First-principles data

[r²SCAN] Hf3BeN [Cmcm], (011) surface: work function Φ = 3.76 eV
[GGA-PBEsol] Hf₃Co [Cmcm, No. 63]: modulus of elasticity in shear = 40 GPa, elastic modulus = 108 GPa
[r²SCAN] LiRhAl2 [Fm-3m], (311) surface: surface energy σ = 1.66 J m⁻²
[r²SCAN+D4] Ta6TeSe2 [C2/m]: bulk modulus K = 66 GPa
[r²SCAN] ordered Mg₀.₅Cd₀.₅SnP₂ [I4̄, No. 82]: ε_elec from r2SCAN = 9.22
[r²SCAN] Mn₄FeGe [C2/m, No. 12]: volume per atom = 13.5 Å³ per atom
[r²SCAN] ζ-Cu₁₀Sb₃: bulk modulus K = 115 GPa
[r²SCAN+U] Ni₄TiGeO₈ [F4̄3m, No. 216], neutral O vacancy, O-rich: E_form = 4.45 eV
[r²SCAN] DyS₂ [P4/nmm, No. 129]: E_f = -1.93 eV/atom
[an optimally tuned hybrid with spin-orbit coupling] La₂NbO₅ [C2/m, No. 12]: theoretical band gap Eg = 2.05 eV
[r²SCAN] PuGe₃ [Pm3̄m, No. 221]: mean formation energy of a set of vacancies = 0.64 eV
[r²SCAN+rVV10] Ta5Mo [P4/mmm], (103) surface: surface energy σ = 2.97 J m⁻²
[r²SCAN] (202̄1) TmNi₃Ga₂ surface [P6/mmm, No. 191], no spin: work function Φ = 4.40 eV
[RPBE] (101̄0) Zr₅Sb₃N surface [P6₃/mcm, No. 193] (remark: on (10−10), nearest to Zr): RPBE energy barrier for dissociative chemisorption of H₂(g) = 0.07 eV, RPBE transition-state energy for H₂ dissociation = 0.07 eV
[HSE06] Li₂Se₂ [P6₃/mmc, No. 194]: volume per atom = 19.4 Å³ per atom
[r²SCANh] Ag₁₂GaAl₁₁Se₁₂S₁₂ [P1, No. 1]: theoretical band gap Eg = 2.67 eV